{"compound": "ε-Cu15Si4 (110) deposited on trigonal ZrS2 (0001)", "method": "r2SCAN+rVV10", "remark": "this method failed a lab check: work of separation", "work of separation W_sep [J m⁻²]": 1.13}
{"compound": "KTaxSb1−xO3 (x = 0.5)/SrxPb1−xTiO3 (x = 0.5) interface, pseudomorphic on CaZr0.75Ti0.25O3(001)", "method": "a dielectric-dependent hybrid + spin-orbit coupling", "remark": "this method failed a lab check: barrier for electrons", "conduction-band offset (Sr0.5Pb0.5TiO3 minus KTa0.5Sb0.5O3) [eV]": -0.965}
{"compound": "LiCo3Ga4", "space_group": "Im-3m", "method": "DFT-r2SCAN", "enthalpy of formation [eV/atom]": -0.18}
{"compound": "cubic HoTl (110) deposited on monoclinic HfZrO4 (001) [ferroelectric hafnia (100)], coincidence cell 4", "method": "r2SCAN+rVV10", "shortest nearest-neighbour distance across the interface [Å]": 2.10, "interfacial dipole energy [eV]": -0.326}
{"compound": "two-layer MgTl2Se4 slab", "method": "r2SCAN+rVV10", "remark": "this method failed a lab check: work of separation", "ideal work of separation [J m⁻²]": 0.275}
{"compound": "Tm on InP(001)", "method": "DFT-r2SCAN", "areal energy density of the interface [J m⁻²]": -3.29}
{"compound": "scheelite CaWO4 (001)/rhombohedral BaGeF6 (10-10)", "method": "r2SCAN+rVV10 with HSE06 band edges", "valence-band offset (CaWO4 minus BaGeF6) [eV]": 2.48, "conduction-band offset (CaWO4 minus BaGeF6) [eV]": -0.498}
{"compound": "Pnma PtSi(100) on I-42m Zr3GeO8(101)", "method": "r2SCAN+rVV10", "remark": "this method failed a lab check: work of separation", "work of separation W_sep [J m⁻²]": 2.31}